Calculated properties

[PBE+U] Sr₃MnSnO₆ (space group R3̄c): net moment = 0.00 μB/atom
[RPBE] Fe₂CuNi₅ (space group Pmmm), +1% biaxial strain parallel to (001), zero out-of-plane strain: net moment = 1.14 μB/atom